DFT results

[LAK on r2SCAN geometries] cubic BN (F-43m) with Be/(Be+B) = 6.25% (5.3×10²¹ cm⁻³), periodic neutral impurities, r2SCAN lattice of the undoped host, spin-orbit coupling neglected (remark: the same calculation in HSE06 missed its lab check): optical effective mass of the holes = 0.806 m_e, unscreened plasma energy = 3.02 eV
[RPBE//rev-vdW-DF2] the reaction Cu(hfac)(cod)* → Cu(cod)* + hfac* on Al/Cu-terminated θ-CuAl2(101), cod: 1,5-cyclooctadiene, hfac: hexafluoroacetylacetonate (remark: it probably has a faster way to split): activation barrier from the adsorbed reactant = 0.09 eV, energy of the transition state relative to the gas-phase reactant = -0.16 eV
[r2SCAN+rVV10] W(110)-(2×1) with 0.5 ML of O in threefold hollow sites, N atom (in H3N2; bonded to H and N, and to 2 W of the surface) of the adsorbed product of the step N2H4 → NHNH2* + H* (N2H4 dissociates at a bond to H), adsorption density 0.88 nm⁻² (remark: the product may have lower forms): bond length N-H = 1.02 Å, bond length N-N = 1.44 Å, shortest bond length N-W (to the surface) = 2.12 Å, longest bond length N-W (to the surface) = 2.17 Å, height above the adsorbate-free surface's top heavy atom = 0.5 Å
[HSE06-D3(BJ)//r2SCAN+rVV10] β-ZrF4(100) with one ZrF4 adunit, reaction Zr* + 4 F* + 4 SiI4(g) → ZrI4(g) + 4 SiFI3(g) at the added Zr atom (originally bonded to 6 F), 1.54 nm² supercell (remark: r2SCAN+rVV10 missed its lab check on which materials etch): overall reaction energy per atom removed = 0.88 eV
[r2SCAN with HSE06 band edges] Aurivillius-phase strontium bismuth tantalate in Cmc21, Ir-for-Bi substitution (remark: spin-orbit coupling matters here, and is left out; less sure for a partly filled d or f shell; an unsure finite-size correction; the carriers may be the host's own; a charge may not be stable; the host's gap is unsure): transition level above valence band (+6/+4) = 0.74 eV, transition level below conduction band (+6/+4) = 3.03 eV
[HSE06] wurtzite AlN in P63mc, Sc on Al's site next to interstitial H, net spin 0 μB at charge +1 and 1 μB at charge 0, in a metastable form at charge +1 (remark: one charge is never the lowest (negative U); the carrier moves to other atoms on the way, and a lower barrier may exist; one vibration describes it poorly; such barriers missed their lab check, and real ones can be far lower): classical capture barrier from the configuration-coordinate curves (electron capture at charge +1) = 0.10 eV
[PBE0-D3(BJ)//ωB97X-D3(BJ)] gas-phase dissociative ionization e⁻ + Co(CO)(NO)(thf) → Co(NO)(thf)⁺ + CO + 2 e⁻, thf: tetrahydrofuran (remark: not checked against measurements; a ground state's spin is unsure): thermochemical threshold energy at 0 K = 7.35 eV
[scalar-relativistic r2SCAN] free pair of neutral lutetium and mercury atoms, lowest-energy electronic solution found, interaction potential in units of the bare nucleus–nucleus Coulomb energy (remark: not checked against measurements): screening function (0.45 Å apart) = 0.0414, screening function (0.5 Å apart) = 0.0324, screening function (0.6 Å apart) = 0.0197, screening function (0.7 Å apart) = 0.0126, screening function (0.8 Å apart) = 0.00827, screening function (0.9 Å apart) = 0.00552
[RPBE ΔSCF on r2SCAN+rVV10 geometries] fully NH-covered TiN(111), with NH on the N sites that continue the bulk lattice, O atom (bonded to C, and to Ti of the surface; accepting an H bond from O) of intact adsorbed hexafluoroacetylacetone (enol), adsorption density 1.08 nm⁻² (remark: not checked against measurements; an idealized termination; a bond of the surface opens): core-level O 1s binding-energy shift (relative to O bonded to C in gaseous Hhfac, after adding the adsorbate-free surface's work function) = -4.80 eV
[r2SCAN molecular dynamics] pristine GaN(10-10), recoil ejection of Ga from the surface, PKA: Ga, 3 Ga-N bonds to the surface, depth 0.26 Å below the highest atom, recoil energy 10.73 eV at polar angle 25° from the outward normal, random unblocked azimuth, 0.99 nm² cell, 0 K, single MD trajectory: rise of the Ga (at 105.38 fs) = 3.51 Å, rise of the Ga (at 130.64 fs) = 4.04 Å
[r2SCAN] amorphous phase of In-Ga-Zn-O with 1:3:6 cation stoichiometry, nearest metal to an H on metal at an O vacancy holding two H (charge 0) (remark: such values missed their lab check; a learned potential made the glass): size of the quadrupole coupling C_Q of ⁶⁷Zn (mean over 7 sites where that is Zn) = 30.0 MHz, size of the quadrupole coupling C_Q of ⁶⁷Zn (lowest of 7 sites where that is Zn) = 13.1 MHz, size of the quadrupole coupling C_Q of ⁶⁷Zn (highest of 7 sites where that is Zn) = 44.8 MHz, scatter (1σ) of the size of the quadrupole coupling C_Q of ⁶⁷Zn (over 7 sites where that is Zn) = 11.0 MHz
[HSE06 on r2SCAN geometries] amorphous phase of In-Ga-Zn-O with 2:1:3 cation stoichiometry, In atom (with a share of the trapped electrons; neighbours O at 2.21, 2.22, 2.23, 2.27 and 2.46 Å; nearest metal Ga at 3.02 Å; 5.73 Å from the defect) at an O vacancy holding one H (charge -1; as H on metal; the missing O was bonded to 2 In and 2 Zn; nearest metals Zn at 1.8 Å, Zn at 1.9 Å, In at 2.4 Å, In at 3.1 Å and Zn at 3.5 Å) (remark: such values missed their lab check, which had only other elements; a learned potential made the glass; the structure isn't a minimum in HSE06; it may ionize in a larger cell; metals trap two of the electrons, and in HSE06 such forms are almost never as stable as charge +1): quadrupole coupling C_Q of ¹¹⁵In = 176 MHz, field-gradient asymmetry η = 0.08
[PBEsol on r2SCAN+rVV10 geometries] t-HfO2 (101) slab in vacuum (P42/nmc, 6 cation layers), indexed on a 3.6 × 3.6 × 5.2 Å cell, with 2 H2O taken up on each face, doped with 1 Al for Hf and 1 interstitial H per 45 Å² cell, dopants in the middle layers (remark: not checked against measurements; the doped film is only metastable; sensitive to the arrangement of H; its sign can depend on which middle layer the dopants took): change on doping in the vacuum-level step (face with the higher vacuum level before doping minus face with the lower vacuum level before doping) = 0.18 eV
[PBEsol] bare Ru(0001), band of the antisymmetric C-H stretch of CH3 bonded to Al (2 modes per cell) at the reacting site after the step AlMe2(OiPr) → AlMe(OiPr)* + Me*, 1.0 nm² cell (remark: the product may have lower forms): mean length of the stretching bonds = 1.104 Å
[r2SCAN-D4/SMD//B3LYP-D4] oxidation of the Si–Si bond in the silicon cluster model SiH(SiH3)2-SiH3 by HO2⁻ in aqueous solution, stepwise oxidative pathway, 1 M etchant, 2 added explicit waters (remark: this method missed its lab check; the change with temperature is unreliable): log10 of the Eyring rate per bond in s⁻¹ (80 °C, 1 mol/L of etchant) = 6.3
[r2SCAN+rVV10] low-cristobalite SiO2(101) with 4.9 single silanol groups per square nanometre, reaction O-SiMe(OMe)2* + O3 → O-Si(OMe)2(OOOMe)* (oxidant's insertion; following O-H* + SiMe(OMe)3 → O-SiMe(OMe)2* + MeOH; the grafted Si is bonded to one O of the surface), 1.63 nm² supercell (remark: not checked against measurements; a spin crossing wasn't calculated; one determinant describes ozone poorly; other bonds change too): activation barrier (from the adsorbed state) = 0.90 eV, transition-state energy (relative to the separated reactants) = 0.59 eV, reverse barrier = 3.44 eV, overall barrier (largest rise from any state to a later one) = 0.90 eV
[r2SCAN+rVV10] hydroxylated rutile SnO2(110), with 4.7 terminal OH and 4.7 bridging OH per nm², etch step *Sn + *OH + HCl(g) + H2O(g) → *Sn-Cl + H2O(g) + H2O(g) (HCl turning OH into H2O, with H2O as the proton's relay), 1.29 nm² cell (remark: sensitive to the slab's thickness): highest occupied level of the slab (before the step, relative to vacuum) = -7.49 eV, lowest unoccupied level of the slab (before the step, relative to vacuum) = -5.20 eV, highest occupied level of the slab (after the step, with any gaseous product gone, relative to vacuum) = -7.62 eV, lowest unoccupied level of the slab (after the step, with any gaseous product gone, relative to vacuum) = -5.41 eV
[r2SCAN+rVV10] a free-standing (011) film of 12 cation layers cut from polar orthorhombic (Pca21) ZrO2, polar axis c, with 3 H2O taken up on each face and 1 × (H⁺ taken off on the positive face and H⁺ added on the negative face) per 38 Å² cell (remark: not checked against measurements; some molecules are loosely bound and turn easily; sensitive to the arrangement of H; the k-mesh can miss a band edge): ionisation energy (polarization's negative face) = 6.64 eV, electron affinity (polarization's positive face) = 1.67 eV, electron affinity (polarization's negative face) = 2.25 eV
[transition-state theory with Eckart tunneling on ωB97M-V//ωB97X-D3(BJ)] gas-phase reaction Mo((CH3)3CN)2(N(CH3)2)2 + SiH3OH → Mo((CH3)3CN)2(N(CH3)2)(OSiH3) + HN(CH3)2, second reactant: a molecular model of a lone silanol, in its smallest model; surface modeled: silica (remark: not checked against measurements; overstated, as the saddle lies below the reactants): log10 of the rate constant in cm³ molecule⁻¹ s⁻¹ (100 °C, high-pressure limit) = -15.1, log10 of the rate constant in cm³ molecule⁻¹ s⁻¹ (200 °C, high-pressure limit) = -15.4, log10 of the rate constant in cm³ molecule⁻¹ s⁻¹ (300 °C, high-pressure limit) = -15.5, log10 of the rate constant in cm³ molecule⁻¹ s⁻¹ (400 °C, high-pressure limit) = -15.5
[transition-state theory on RPBE//r2SCAN+rVV10] InAs (110) surface, otherwise clean, reaction SH* → S* + H* (decomposition of an adsorbed fragment; the group's H moves to a surface As atom that is three or more bonds from its site, and its S atom bonds to a surface In atom that is two bonds from its site) at two bonded surface atoms (In-SH and As-H), 1.57 nm² supercell (remark: r2SCAN+rVV10 missed its lab check on barriers): log10 of the rate constant of crossing the barrier in s⁻¹ (400 °C) = 4.5, log10 of the rate constant of crossing the barrier in s⁻¹ (550 °C) = 5.8, log10 of the rate constant of crossing the barrier in s⁻¹ (700 °C) = 6.6
[r2SCAN on HSE06 geometries] rutile TiO2, point defect Ru_{Ti}, charge +1, spin 3/2, about D2h symmetry, nucleus: O with 1 Ru at 1.93 Å and 2 Ti at 2.00 to 2.02 Å, 1.93 Å from the atom with the most spin, mean of 4 alike: quadrupole coupling eQVzz/h of ¹⁷O = -3.30 MHz, net spin on the atom (in its Voronoi cell) = 0.163 electrons
[r2SCAN] amorphous Ga-Zn oxide (Ga:Zn = 1:5), O atom (bonded to 4 Zn; 3.23 Å from the defect) at an O vacancy (charge 0; the missing O was bonded to 1 Ga and 3 Zn; nearest metals Ga at 1.5 Å, Zn at 1.6 Å, Zn at 2.7 Å, Zn at 2.8 Å and Zn at 3.1 Å) (remark: not checked against measurements; a learned potential made the glass; with the core hole its sign may differ): initial-state O 1s binding-energy shift (relative to its element's mean in the defect-free film) = 0.05 eV, initial-state O 1s binding-energy shift (relative to the same atom without the defect) = -0.31 eV
[LC-ωPBE-D3(BJ)/SMD//B3LYP-D4] Si–O bond-breaking reaction between H2O and the organosilicate low-k model compound Si(CH3)(OH)2-OSiH3 in the aqueous phase, model with 6 extra explicit waters, reacting associatively in pure water (remark: this method missed its lab check; in ωB97M-V/SMD it lies below a neighboring minimum, so is no barrier from that side): Gibbs energy of the first transition state relative to the separated reactants (Si-O forms and 2 H transfers, 25 °C) = 88.7 kJ/mol
[HSE06] interstitial O near the interface of Al2SiO5 on GaN(0001), 0.0 Å into the amorphous Al2SiO5 from interface 2, the N face, (000-1), of GaN against Al2SiO5, bonded to 1 Al + 3 Ga at charge +2, bonded to 1 Ga + 2 Si at charge -2 (remark: one site in one model; shallow levels aren't counted; includes a wider rearrangement of the stack; the defect moves or rebonds away from this site; its depth differs with its charge): stable charge with the Fermi level at the VBM of GaN = 2 e, stable charge with the Fermi level at the CBM of GaN = -2 e
[HSE06] monoclinic HfO2 in #14, (Sc_{Hf} + Y_{Hf}) complex, charge -1, spin 1/2, about C1 symmetry, nucleus: Sc with 7 O at 2.06 to 2.26 Å, part of the defect, 2.15 Å from the atom with the most spin (remark: not checked against measurements; this charge is never the stable one): quadrupole coupling eQVzz/h of ⁴⁵Sc = 7.93 MHz, field-gradient asymmetry η = 0.25
[r2SCAN on r2SCAN+rVV10 geometries] GeSe2 in the amorphous state, reaction Ge-Se + HF → Ge-F + H-Se of one molecule with one Ge-Se bond, single 2.44 Å bond picked for low TS energy, attacked Ge 2-fold coordinated by Se, leaving Se 2-fold coordinated by Ge, bond angle at that Se 94° (remark: barely checked against measurements; a learned potential made the glass; probably about 0.2 eV too low, to judge by coupled cluster on molecules; the attacked bond doesn't fully break): transition-state energy (relative to the free gas and the empty glass) = 0.52 eV, activation barrier (from the molecule's lowest state beside the bond) = 0.80 eV
[RPBE] diffusion of Co along the Σ11 (113)[1-10] symmetric tilt GB in fcc Ir (remark: the same calculation in r2SCAN missed its lab check): activation energy including any defect formation (along [1-10]) = 2.58 eV, activation energy including any defect formation (along [33-2]) = 3.59 eV, activation energy in the easiest direction minus the bulk's = -1.23 eV, activation energy in the easiest direction minus the bulk's, plus the segregation energy = -1.33 eV
[r2SCAN ΔSCF] TiN(111)/o-Hf0.5Zr0.5O2/TiN(111) heterostructure with extra O at an areal density of 5.6 nm⁻², O atom (bonded to 2 Hf at 2.03 to 2.16 Å and 1 Zr at 2.05 Å; 2.9 Å from the defect's centre; 4.2 Å into the orthorhombic Hf0.5Zr0.5O2 from the electrode's outer plane that the polarization points away from) at Al on Zr's site (3.1 Å into the orthorhombic Hf0.5Zr0.5O2 from the electrode's outer plane that the polarization points away from) in a stack (remark: atoms' shifts narrowly missed their lab check; one small model of the interface; the oxide has a head-to-head domain wall; the shift's zero is unsure by a few tenths of an eV): core-level O 1s binding-energy shift (relative to the mean line 3 to 5.5 Å from the metal in the orthorhombic Hf0.5Zr0.5O2 without the defect) = -0.58 eV
[r2SCAN+rVV10] a-InGaZnO4 with 6.9 surface OH sites per nm², band of the Ga-O stretch of OH bonded to Ga (the higher in wavenumber of 2 such; one mode per cell) at the reacting site before the step O-HfCl3* + H2O → O-HfCl2(OH)* + HCl (earlier: HfCl4 binds at O-H and loses Cl as HCl), 1.2 nm² surface cell (remark: not checked against measurements; one small patch, and a learned potential made the glass; other bonds also changed, which the equation doesn't show): infrared intensity (per cell, field normal to the surface) = 16 km/mol
[HSE06] bixbyite In2O3, (Zn_{In} + Zr_{In}) complex, charge +1, spin 1/2, on the In site with 6 O at a mean 2.19 Å and the In site with 6 O at a mean 2.19 Å, about C1 symmetry, nucleus: In with 6 O at 2.15 to 2.19 Å, 2.17 Å from the atom with the most spin (remark: the isotropic part lacks core polarization): isotropic ¹¹⁵In hyperfine coupling a = -114 MHz, axial ¹¹⁵In hyperfine coupling b (A∥ = a + 2b) = -3.20 MHz
[DD-PBE0 on HSE06 geometries] diamond cubic Si in Fd-3m, Pt on Si's site next to S on Si's site, charge +1, spin 1/2, about C1 symmetry, nucleus: S with 3 Si at 2.33 Å and 1 Pt at 2.45 Å, part of the defect, 2.45 Å from the atom with the most spin (remark: rough, as it's sensitive to the k-mesh; the isotropic part lacks core polarization): isotropic ³³S hyperfine coupling a = -2.42 MHz, axial ³³S hyperfine coupling b (A∥ = a + 2b) = -0.59 MHz
[B3LYP-D4/C-PCM] fourth intermediate in the aqueous cleavage of the Ge-O bond of Ge(OH)F2-OSiH3 (a cluster model of SiGe's oxide) by OH⁻, 3 further explicit waters, etchant at 1 mol/L, associative path; at this point: adduct: Ge-O distance (bond to the leaving group) = 2.158 Å